Computed values

Sc5Bi3S (space group P63/mcm) by r²SCAN -> net magnetization 0.13 μB/atom
Zr₂FeGe₂ (space group No. 12) by r²SCAN -> net magnetization 0.00 μB/atom
LaGdCu2O2S2 (space group P4mm) by r²SCAN -> net magnetization 0.00 μB/atom
VTe₅ (space group No. 63) by r²SCAN+rVV10 -> net magnetization 0.00 μB/atom
CaLa₂Fe₃O₉ (space group No. 62) by r²SCAN+U -> net magnetization 0.00 μB/atom
Cs₃Li₂NpBr₉ (space group No. 164) by r²SCAN+U -> net magnetization 0.00 μB/atom
FePtCu (space group Imm2) by r²SCAN -> net magnetization 1.18 μB/atom
Gd₂US₅ (space group No. 62) by r²SCAN -> net magnetization 0.25 μB/atom